compound  space group  case  method  DOS within ~0.2 eV of E$_{F}$ [states/eV per atom]
RuCoNiSi6  Imm2  -  LDA  0.391
monoclinic CoPt$_{3}$Si$_{4}$  Pm, no. 6  -  PBE  0.285
cubic Ge$_{2}$LiO$_{6}$Os  Fm$\bar{3}$m, no. 225  cell parameters taken from LiOsPb$_{2}$O$_{6}$  PBEsol  0.306
orthorhombic ordered Ta$_{0.75}$Nb$_{0.25}$C  Cmmm, no. 65  -  SCAN  0.310